First-principles data

Calculations on a Si atom (bonded to H and 3 N) of intact adsorbed SiH(NMe2)3 on clean GaAs(110) slab (at a coverage of 0.74/nm²) with HSE06 ΔSCF on r²SCAN+rVV10 geometries (remark: its lab check passed, but had no case like this) yield an E_B(Si 2p3/2) (adsorbate-free surface E_vac = 0, calibrated to one experimental line) of 106.78 eV.